Calculated properties

- ScAlNAs [R3m]: HISS (remark: doubtful) theoretical band-gap energy 0.24 eV
- Mn2N [P63/mmc], (0001)-plane biaxial strain: +3.6%, cell clamped out of plane: HSE12s (remark: without LO-TO splitting) top zone-centre optical mode 609 cm⁻¹
- Ti3Ta3Al2C4 [P3m1]: PBEsol K_0 201 GPa
- Fe2Al3Ga [C2], +1% biaxial strain in the (001) plane, other dimensions held: PBEsol+SOC theoretical band-gap energy 0.20 eV